Simulation summary

With DFT-r2SCAN, we obtain for Fe2Ir (#63) (remark: not the ground state) a density of states within about 0.2 eV of the Fermi level of 1.436 states/eV per atom, a spin polarisation near the Fermi level of -15.91 % and a largest spin moment on one atom of 2.735 μB.
With HISS, we obtain for rubidium nickel tribromide(10-10) (#194) (6.3 Å slab) (remark: not the ground state) an electron affinity of 2.49 eV.
With DFT-r2SCAN, we obtain for CuAl2Se3I (#8) a formation energy of -0.83 eV per atom.
With PBEsol+SOC, we obtain for a Bi atom occupying a Ca lattice site in CaCoF5 (#15) (1 of 4 replaced) (remark: not the ground state) a net spin moment of the cell of 14.98 μB, a largest spin moment on one atom of 3.016 μB and a largest orbital moment on one atom, in size of 0.216 μB.
Calculations on Pd8Al(001) (#139) (7.7 Å slab) with SG4 yield a density of states within about 0.2 eV of the Fermi level of 1.236 states/eV per atom.
With HISS, we obtain for KGaPo2(101) (#140) (5.5 Å slab) a calculated band gap of 2.29 eV.
Calculations on a neutral La interstitial in La6Ga2NO (#225) (30-atom supercell) with MS1 yield a density of states within about 0.4 eV of the Fermi level of 0.678 states/eV per atom.
With v2-sregTM, we obtain for NiSiP2 (#156) a density of states within about 0.4 eV of the Fermi level of 0.374 states/eV per atom.